Computed values

According to r²SCAN, a vacancy of Si next to interstitial F in diamond cubic Si in Fd-3m (charge +1, Cs symmetry, local vibrational mode: the only one, mainly a stretch of Si-F) (remark: the structure may be metastable in r2SCAN) has a harmonic vibrational wavenumber of 713 cm-1, an ω_harm (64-site cell, 1 k-point) of 704 cm-1 and a harmonic wavenumber for ²⁸Si → ³⁰Si substitution at a site 1.65 Å from the F atom of the defect of 703 cm-1.

According to r²SCAN+rVV10, a gain peak (mostly the antisymmetric Si-O stretch of O bonded to two Si) in the infrared difference spectrum (after less before, reacting groups only, field normal to the surface, 20 cm-1 line width) of the step O-H* + SiMe3(NMe2) → O-SiMe2(NMe2)* + CH4 on a-SiO2 with 4.1 surface OH sites per nm² (slab model with a cell area of 1.5 nm²) (remark: such values missed their lab check in r2SCAN+rVV10; one small patch, and a learned potential made the glass; noisy force constants; the product may have lower forms) has an ω_harm of 1133 cm-1.

According to r²SCAN+rVV10, the band of the bend of CH bonded to two C and Hf (mixed with the C-C stretch of CH bonded to two C and Hf; the highest in wavenumber of 5 such; one mode per cell) at the reacting site after the step N-H* + Hf(MeCp)2Me(OMe) → N-Hf(MeCp)2(OMe)* + CH4 on NH2/NH-terminated β-Si3N4(0001) (6.0 NH2 nm⁻², 6.0 NH nm⁻²) (slab model with a cell area of 1.5 nm²) (remark: such values missed their lab check in r2SCAN+rVV10; the product may have lower forms) has an ω_harm of 1534 cm-1 and a harmonic frequency with H replaced by D of 1490 cm-1.

At the HSE06 at r²SCAN's lattice level, the point defect F_i in 4H-carborundum (4H polytype, charge -1, C3v symmetry, local vibrational mode: the highest of 2 found about its light atoms, mostly of atoms other than the defect's F) (remark: further local modes may be missing; may lie within the host's longitudinal optical band) shows a harmonic vibrational wavenumber of 983 cm-1.